| Compound | System | Functional | Remark | Ni–C distance in the transition state, breaking bond [Å] | Rigid-slab imaginary frequency at the first-order saddle point, given as a positive number [cm⁻¹] | q_Bader(ads) at the TS [e] | Zero-point energy contribution to the forward activation barrier [eV] |
|---|---|---|---|---|---|---|---|
| reaction NiCp2* → Ni(Cp)* + (Cp)* on Ni/Si-terminated NiSi(111) precovered with 2.6 H per nm² | 1.54 nm² cell | rev-vdW-DF2 | DFT didn't follow the whole path | 2.09 | 143 | -0.76 | -0.09 |